r2SCANh gives wolframite indium orthotantalate in P2/c an optical permittivity ε_opt of 4.29, a frequency of the softest optical mode at the Brillouin-zone center of 110 cm⁻¹ and a max. Gamma-point phonon frequency (incl. LO/TO splitting) of 835 cm⁻¹.
r2SCAN0 predicts that LaYO₂(O₂) in P2₁/m has an optical permittivity ε_opt of 3.11, a frequency of the softest optical mode at the Brillouin-zone center of 67 cm⁻¹ and a max. Gamma-point phonon frequency (incl. LO/TO splitting) of 920 cm⁻¹.
DFT (r2SCAN) gives Na3InO3 in P21/c an optical permittivity ε_opt of 3.18, a frequency of the softest optical mode at the Brillouin-zone center of 48 cm⁻¹, a max. Gamma-point phonon frequency (incl. LO/TO splitting) of 692 cm⁻¹, a lowest IR-active phonon frequency of 119 cm⁻¹ and a static birefringence Δn(0) of 0.294.
hybrid DFT (HSE06) predicts that NaTaN₂ in Cm has an optical permittivity ε_opt of 6.86, a frequency of the softest optical mode at the Brillouin-zone center of -19 cm⁻¹ and a max. Gamma-point phonon frequency (incl. LO/TO splitting) of 718 cm⁻¹.
hybrid DFT (HSE06) gives CaCdO₂ in Pmma an optical permittivity ε_opt of 3.60, a frequency of the softest optical mode at the Brillouin-zone center of 50 cm⁻¹ and a max. Gamma-point phonon frequency (incl. LO/TO splitting) of 547 cm⁻¹.
r2SCANh predicts that Hg3GeO4 in P1 has an optical permittivity ε_opt of 4.32, a frequency of the softest optical mode at the Brillouin-zone center of 27 cm⁻¹ and a max. Gamma-point phonon frequency (incl. LO/TO splitting) of 824 cm⁻¹.
HSE06, on the structure from r2SCAN+U gives NaO3 in Imm2 an optical permittivity ε_opt of 2.32.
r2SCANh predicts that ordered LiSn₀.₅Si₀.₅S₂ in Cm has an optical permittivity ε_opt of 5.83, a frequency of the softest optical mode at the Brillouin-zone center of 54 cm⁻¹ and a max. Gamma-point phonon frequency (incl. LO/TO splitting) of 572 cm⁻¹.
DFT (r2SCAN) predicts that Nb2Sb24O41 in P222 has an optical permittivity ε_opt of 5.53, a wavenumber of the softest optical phonon of -142 cm⁻¹ and a max. Gamma-point phonon frequency (incl. LO/TO splitting) of 806 cm⁻¹.
HSE06, on the structure from r2SCAN+U predicts that Cu₃TiO₄ in P2/m has an optical permittivity ε_opt of 5.86.
HSEsol gives Ba3SeO6 in C2/m an optical permittivity ε_opt of 3.80, a frequency of the softest optical mode at the Brillouin-zone center of 55 cm⁻¹ and a max. Gamma-point phonon frequency (incl. LO/TO splitting) of 745 cm⁻¹.
hybrid DFT (HSE06) predicts that ferroelectric lithium metatantalate has an optical permittivity ε_opt of 4.32, a frequency of the softest optical mode at the Brillouin-zone center of 145 cm⁻¹ and a max. Gamma-point phonon frequency (incl. LO/TO splitting) of 933 cm⁻¹. In experiments on it, the electronic permittivity is 4.497 (single crystal, in the basal plane, 300 K, polarized infrared reflectivity).
hybrid DFT (HSE06) gives Al₂Ge₂O₇ in C2/c an optical permittivity ε_opt of 2.86, a frequency of the softest optical mode at the Brillouin-zone center of 106 cm⁻¹ and a max. Gamma-point phonon frequency (incl. LO/TO splitting) of 1047 cm⁻¹.
DFT (r2SCAN) predicts that ZnIn₂SnP₄ in I4̄ has an optical permittivity ε_opt of 10.15, a frequency of the softest optical mode at the Brillouin-zone center of 76 cm⁻¹, a max. Gamma-point phonon frequency (incl. LO/TO splitting) of 354 cm⁻¹ and a highest principal value of the static permittivity tensor ε(0) of 12.86.
r2SCAN0 predicts that olivine-type dicalcium germanate has an optical permittivity ε_opt of 2.78, a frequency of the softest optical mode at the Brillouin-zone center of 72 cm⁻¹ and a max. Gamma-point phonon frequency (incl. LO/TO splitting) of 845 cm⁻¹.
DFT (r2SCAN) gives K₂SbO₂(PO₄) in Pnma an optical permittivity ε_opt of 2.60, a frequency of the softest optical mode at the Brillouin-zone center of -5 cm⁻¹, a max. Gamma-point phonon frequency (incl. LO/TO splitting) of 1225 cm⁻¹ and a static birefringence Δn(0) of 0.678.